DFT results

- MnBaSb2 (I4/mmm), uniaxially strained by +1.5% along [110]: AM05 theoretical E_gap 0.0 eV